Simulation summary

| crystal | space group | case | functional | remark | hole effective mass m_h* harmonically averaged over directions [m0] |
|---|---|---|---|---|---|
| In2GaP3 | No. 156 | - | DFT-PBEsol | - | 0.142 |
| AlB3N4 | No. 12 | (001)-plane biaxial strain: +0.5% | rVV10 | doubtful | 1.671 |
| cubic perovskite KNiF3 | Pm-3m | -1.2% uniaxial strain along [110] | DFT-PBE | doubtful | 8.862 |
| YInGa2O6 | No. 164 | (0001)-plane biaxial strain: +1.5% | DFT (LDA) | - | 1.910 |
| Li4CaN2 | No. 141 | - | PBE+D3(BJ) | - | 3.295 |
| SiO2 | No. 33 | +3% (001) biaxial strain, out-of-plane dimension fixed | DFT-PBE | doubtful | 1.790 |
| WMoSe2Te2 | No. 156 | uniaxial [11-20] strain of +1.5% | RPBE | - | 1.058 |
| MgZnCl4 | P-4m2 | - | LAK | doubtful | 1.768 |